Simulation summary

crystal; system; theory; remark; principal ⁷⁵As hyperfine value (smallest in size) [MHz]; principal ⁷⁵As hyperfine value (middle in size) [MHz]; principal ⁷⁵As hyperfine value (largest in size) [MHz]
cubic gallium monoarsenide; As_Ga–Ga_As complex, charge +1, spin 1/2, about Cs symmetry, nucleus: As with 3 As at 2.47 Å and 1 Ga at 2.52 Å, part of the defect, 2.52 Å from the atom with the most spin; hybrid DFT (HSE06); "probably depends on the cell's size; sensitive to the k-mesh; the isotropic part lacks core polarization; in a test radical the isotropic part was over 25% off the all-electron value"; -37.8; -39.8; -39.8